{"formula": "tetragonal Ir8 Ta1(411) surface", "sg": "I4/mmm", "xc": "r2SCAN", "surface energy γ [J m-2]": 2.9}
{"formula": "hexagonal Fe3 Mn3 Nb2 Si2 Zr2(10-13) surface", "sg": "P-6m2", "xc": "r2SCAN", "surface energy γ [J m-2]": 2.3}
{"formula": "orthorhombic Co1 Mn1 Ti1(001) surface", "sg": "Imma", "xc": "r2SCAN", "surface energy γ [J m-2]": 2.5}
{"formula": "tetragonal Co1 N1 Ni1(210) surface", "sg": "P4/mmm", "xc": "r2SCAN", "surface energy γ [J m-2]": 1.4}
{"formula": "monoclinic Os1 Pd1 Re3 Ti5(10-3) surface", "sg": "Pm", "xc": "r2SCAN", "surface energy γ [J m-2]": 2.9}
{"formula": "monoclinic Ac1 Rh1 Si3(001) surface", "sg": "C2/m", "case": "alternative slab cut", "xc": "r2SCAN", "surface energy γ [J m-2]": 1.2}
{"formula": "Th3UC4", "sg": "P4/mmm", "case": "(110) surface", "xc": "r²SCAN+rVV10", "surface energy γ [J m-2]": 1.1}
{"formula": "V-phase Sc₂AlSi₂(310) surface", "xc": "r2SCAN", "surface energy γ [J m-2]": 1.3}
{"formula": "hexagonal strontium carbodiimide(10-11) surface", "sg": "P6₃/mmc", "xc": "r2SCAN", "surface energy γ [J m-2]": 0.7}
{"formula": "triclinic Ag8 O27 Ru8(01-1) surface", "sg": "P1", "xc": "r2SCAN", "surface energy γ [J m-2]": 0.7}
{"formula": "hexagonal Au2 Bi2 In1(10-11) surface", "sg": "P6₃/mmc", "xc": "r²SCAN+rVV10", "surface energy γ [J m-2]": 0.7}
{"formula": "triclinic Ga1 O12 Ti3 Tl9(101) surface", "sg": "P1", "xc": "r2SCAN", "surface energy γ [J m-2]": 0.1}
{"formula": "monoclinic silver metaborate(010) surface", "sg": "Cc", "xc": "r2SCAN", "surface energy γ [J m-2]": 0.6}
{"formula": "CsCl-type YZn(111) surface", "xc": "r2SCAN", "surface energy γ [J m-2]": 1.3}
{"formula": "monoclinic B8 Mg1 Mo3(31-2) surface", "sg": "C2/m", "xc": "r2SCAN", "surface energy γ [J m-2]": 1.8}
{"formula": "tetragonal Au3 Ba1 Ga4(110) surface", "sg": "P4/mmm", "xc": "r2SCAN", "surface energy γ [J m-2]": 0.8}
{"formula": "orthorhombic In2 O4 W1(011) surface", "sg": "P2₁2₁2₁", "xc": "r²SCAN+rVV10", "surface energy γ [J m-2]": 0.3}
{"formula": "(CO2)(SO2F2)", "sg": "P42cm", "case": "(110) surface", "xc": "r²SCAN+rVV10", "surface energy γ [J m-2]": 0.1}
{"formula": "Hf3WOs2N", "sg": "Fd-3m", "case": "(100) surface", "xc": "r2SCAN", "surface energy γ [J m-2]": 3.0}
{"formula": "orthorhombic Ge1 Hf1 Ir1(100) surface", "sg": "Pnma", "xc": "r2SCAN", "surface energy γ [J m-2]": 2.0}
{"formula": "tetragonal Ba4 Sb2 Te1(301) surface", "sg": "I-42d", "xc": "r²SCAN+rVV10", "surface energy γ [J m-2]": 0.7}
{"formula": "pyrite-type palladium diantimonide(111) surface", "xc": "r2SCAN", "surface energy γ [J m-2]": 0.8}
{"formula": "trigonal P1 Re1 Si1(10-11) surface", "sg": "P3m1", "xc": "r2SCAN", "remark": "may be polar", "surface energy γ [J m-2]": 1.9}
{"formula": "hexagonal Al3 C3 Sc1(10-10) surface", "sg": "P6₃/mmc", "xc": "r2SCAN", "surface energy γ [J m-2]": 2.1}